Within r2SCAN+rVV10, InAl2P3 (Imm2) (at 2 GPa) is found to have a calculated band gap of 1.76 eV.
Ba2TiSnS6 (No. 225) was studied in DFT-PBEsol, where its Poisson's ratio (Hill average) equals 0.289, its longitudinal speed of sound in a polycrystal equals 5.092 km/s, its transverse speed of sound in a polycrystal equals 2.775 km/s and its elastic Debye temperature equals 322.9 K.
GaAl6Sb7 (I-4m2) was studied in r2SCAN+rVV10, where its formation energy equals -0.23 eV per atom.
Sr3In2As4 (No. 12) was studied in TASK, where its calculated band gap equals 0.93 eV.
Within r2SCAN+rVV10, SrNiTeO6 (No. 149) (+3.6% isotropic strain within the (0001) plane) is found to have a calculated band gap of 1.49 eV.
Within DFT-HSE06, HgGa4P4Se (No. 160) is found to have a calculated smallest direct gap of 1.636 eV.
CsKSe (No. 131) was studied in DFT-HSE06, where its calculated band gap equals 2.39 eV.
Within r2SCAN+SOC, Mg2STe (R3m) is found to have a volume of 27.9 Å³ per atom.
Within DFT-PBEsol, V4ZnAlC2 (No. 187) is found to have a bulk modulus of 178 GPa.
Within DFT-r2SCAN, K3AlP2 (No. 72) (biaxially strained by +2.4% in the (001) plane, cell otherwise fixed) is found to have a lowest optical phonon at the zone centre (negative if imaginary) of 61.23 cm⁻¹.
Within DFT-PBEsol, Cs3PS3 (No. 160) is found to have an elastic constant C33 of 48.65 GPa, an elastic constant C44 of 8.22 GPa, a Poisson's ratio (Hill average) of 0.284, a longitudinal speed of sound in a polycrystal of 2.566 km/s, a transverse speed of sound in a polycrystal of 1.410 km/s and an elastic Debye temperature of 146.3 K.
Within DFT-PBEsol, Mo3CP2 (No. 155) is found to have a calculated band gap of 0.00 eV.